Simulation summary

crystal & space group & theory & result \\
\hline
potassium sodium mercury fluoride K$_3$NaHg$_2$F$_9$ & P$\bar{3}$m1 & DFT-r2SCAN & Hg NQCC (absolute value) 9.10 MHz; highest Hg NQR frequency 4.55 MHz \\
intermetallic Ba$_8$PdAu$_2$Zn & P2/m & DFT-r2SCAN & Au NQCC (absolute value) 26.0 MHz; highest Au NQR frequency 14.3 MHz; Zn quadrupolar asymmetry parameter η$_Q$ 0.60 \\
potassium mercury indium selenide KHg$_2$InSe$_4$ & I222 & r2SCAN+rVV10 & Hg NQCC (absolute value) 577 MHz; highest Hg NQR frequency 289 MHz \\
titanium iridium oxide TiIrO$_4$ & Cmmm & DFT-r2SCAN & Ir NQCC (absolute value) 433 MHz; highest Ir NQR frequency 227 MHz \\
intermetallic Hf$_3$Co$_2$Ir & Cmmm & DFT-r2SCAN & Ir NQCC (absolute value) 336 MHz; highest Ir NQR frequency 169 MHz \\
intermetallic SrCa$_4$Ir & Immm & DFT-r2SCAN & Ir NQCC (absolute value) 456 MHz; highest Ir NQR frequency 234 MHz \\
intermetallic La$_2$Ag$_3$Au$_4$ & Fmmm & DFT-r2SCAN & Au NQCC (absolute value) 182 MHz; highest Au NQR frequency 100 MHz \\
cesium mercury rhodium fluoride CsHgRhF$_6$ & P312 & DFT-r2SCAN & Hg NQCC (absolute value) 152 MHz; highest Hg NQR frequency 76.2 MHz \\